Computed values

near-interfacial V_O defect containing 2 added H atoms, a-Al<sub>2</sub>O<sub>3</sub> on a-SiO<sub>2</sub>, distance from interface 1 into the amorphous Al<sub>2</sub>O<sub>3</sub>: 0.6 Å by r2SCAN (remark: one site in one model; the passivant doesn't stay bonded at the defect; includes a wider rearrangement of the stack; an unsure charge correction; its depth differs with its charge; the same calculation in HSE06 missed its lab check) -> Fermi level above the amorphous Al<sub>2</sub>O<sub>3</sub> VBM at which charge states +4 and +2 have equal formation energy 0.97 eV